We ran MACE-MPA-0 (machine-learned potential) on SrHfO2 in R3m and found that its C44 is 26.73 GPa, its isotropic Poisson ratio (VRH) is 0.354, its longitudinal sound speed in the polycrystalline material is 3.842 km/s, its v_t (polycrystal) is 1.824 km/s and its Debye temperature derived from elastic moduli is 233.3 K.